DFT results

According to DFT-r2SCAN, LaFe3B4O12 (C2, #5) has a magnetic moment per atom of 0.2 μ_B/atom.
At the DFT-PBEsol level, Pb2ZrNbO6 (P4/mmm, #123) (under uniaxial strain of +2.4% in the [100] direction) shows a density of electronic states g(E) within roughly 0.2 eV on either side of the Fermi level of 0.387 states/eV per atom, a ΔE vs. the undeformed cell of 1.759 meV per atom and a stress along the uniaxial loading direction (positive for tension) of 2.150 GPa.
At the DFT-PBEsol level, LiSbTe2 (C2) shows an energy relative to the P-3m1 ordering of 21.53 meV per atom.
At the PET-OMat-S (machine-learned potential) level, Li2TaPO6 (R-3) shows a bulk modulus B_0 of 181 GPa.
At the DFT (LDA) level, VSnPtSe6 (P3m1) shows a magnetic moment per atom of 0.1 μ_B/atom.
At the DFT-PBEsol level, face-centered cubic molybdenum shows a density of electronic states g(E) within roughly 0.2 eV on either side of the Fermi level of 1.244 states/eV per atom and a ⟨v_F⟩ of 5.555 10⁵ m/s.
At the DFT-PBEsol level, CdSnZn2O4 (Imm2, #44) shows an electron band mass of 0.60 mₑ.
According to DFT (LDA), AlZrTaC3 (C2/c, #15) (remark: doubtful: it includes the strain energy of another functional's geometry) has a ΔH_f of -0.3 eV atom⁻¹.